According to ωB97M-V/C-PCM//B3LYP-D4, the aqueous cleavage of the Si-N bond of Si(NH2)F2-N(SiH3)2 (a cluster model of silicon nitride) by OH⁻ (3 further explicit waters, etchant at 1 mol/L, associative path) (remark: this method missed its lab check; the change with temperature is unreliable; ωB97M-V's Si-N barriers are far below those from measured etch rates) has a log10 of the per-bond transition state theory rate in s⁻¹ at 80 °C in 1 M etchant of 2.8.

At the DFT-r2SCAN level, an O atom (bonded to 2 In and 1 Ga; 3.81 Å from the defect) at an O vacancy holding one H (charge -1; as H on metal; the missing O was bonded to 1 In, 1 Ga and 1 Zn; nearest metals In at 1.5 Å, Ga at 1.7 Å, Zn at 1.9 Å, Zn at 3.4 Å and Zn at 3.4 Å) in low-density amorphous InGaZnO₄ (5.24 g/cm³) (remark: such values missed their lab check; a learned potential made the glass; metals trap two of the electrons, and in HSE06 such forms are almost never as stable as charge +1) shows an electric quadrupole coupling constant C_Q of the O-17 nucleus of 5.37 MHz and an asymmetry parameter of the nuclear quadrupole interaction of 0.66.

According to r²SCAN+rVV10, wurtzite GaN with In on 8.33% of the cation sites ((0001) film at -2% biaxial strain, one quasi-random Ga44In4N48 cell) has an average Bader charge per Ga atom of 1.67 e, an average Bader charge per In atom of 1.58 e and an average Bader charge per N atom of -1.66 e.

At the DFT-r2SCAN level, hydrogen interstitial (H_i) in amorphous In-Ga oxide with In:Ga = 1:1 (charge +1, hydroxyl O bonded to Ga at 1.92 and 1.98 Å, next O at 1.9 Å from H) (remark: a learned potential made the glass; this method's wavenumbers just missed their lab check) shows a harmonic ν(O-H) of 3501 1/cm, an O–H bond length of 0.977 angstrom and a QTAIM charge of H of 0.61 e.